{"compound": "ordered ZnS₀.₇₅Te₀.₂₅", "space_group": "R3m", "system": "neutral v_Zn (site 4 of 4), pure-element reservoirs, 32-atom supercell", "method": "PBEsol+D3(BJ)", "remark": "doubtful: it includes the strain energy of another functional's geometry", "defect formation energy [eV]": 3.08}
{"compound": "(010) Hf₃Mo₂Pd surface", "space_group": "Cmmm", "system": "20.6-Å-thick slab", "method": "r2SCAN", "mean distance to the nearest neighbour [Å]": 2.799, "distance between the film's outermost nuclei [Å]": 18.35, "shortest distance between two atoms [Å]": 2.769}
{"compound": "SnP₂O₆F₂", "space_group": "P3̄", "method": "r²SCAN+D3(BJ)", "remark": "doubtful", "hole mass (harmonic mean over directions) [m_e]": 3.343}
{"compound": "MgZn6O7", "space_group": "R3m", "system": "neutral Zn vacancy (site 3 of 6), 42-atom cell", "method": "PBEsol+D3", "remark": "doubtful: the moment doesn't fit the electron count, so bands are partly filled on this k-mesh", "net spin moment of the cell [μB]": 1.87, "largest spin moment on one atom [μB]": 0.396}
{"compound": "Cu₂AgNi₃O₆", "space_group": "C2/m", "method": "PBEsol", "remark": "doubtful: it relaxed to a cell whose proportions differ from the given one's by over 8%", "density of states within about 0.4 eV of the Fermi level [states/eV per atom]": 0.483, "spin polarisation near the Fermi level [%]": 62.96, "largest spin moment on one atom [μB]": 0.714, "energy of mixing from CuNiO2 and AgNiO2 in the R-3m structure [meV/atom]": 10.35}
{"compound": "BaV₃O₈", "space_group": "P2₁/m", "method": "r2SCAN", "largest spin moment on one atom [μB]": 0.703}
{"compound": "ordered Cd₀.₂₅Hg₀.₂₅Zn₀.₅Te", "space_group": "Amm2", "system": "neutral Cuᵢ, supercell of 32 atoms", "method": "HSE06", "calculated widest gap near the Fermi level [eV]": 1.033, "calculated gap between filled and empty levels [eV]": 0.000}
{"compound": "TaNb2WS8", "space_group": "P-6m2", "system": "neutral S vacancy (site 3 of 4), 48-atom cell", "method": "r²SCAN+D3(BJ)", "mean outward shift of the defect site's first shell of neighbours [Å]": 0.144, "largest shift of a host atom [Å]": 0.392}
{"compound": "Hf₆TiC₇", "space_group": "R3̄m", "system": "neutral v_C (site 1 of 4), supercell of 42 atoms", "method": "r2SCAN", "mean outward shift of the defect site's first shell of neighbours [Å]": 0.139, "largest shift of a host atom [Å]": 0.180}
{"compound": "AcAuAsH", "space_group": "P3m1", "method": "HSE06", "calculated widest gap near the Fermi level [eV]": 0.498, "calculated gap between filled and empty levels [eV]": 0.498}
{"compound": "Cs₂PbSn₂Te₄", "space_group": "C2/m", "system": "neutral Pbᵢ, supercell of 27 atoms", "method": "LDA", "calculated widest gap near the Fermi level [eV]": 0.514, "calculated gap between filled and empty levels [eV]": 0.514}
{"compound": "Pd₅Al₃", "space_group": "Pbam", "system": "Cd_Pd (next to 6 Al and 7 Pd), with 5% cadmium", "method": "HSE06", "density of states within about 0.4 eV of the Fermi level [states/eV per atom]": 0.280}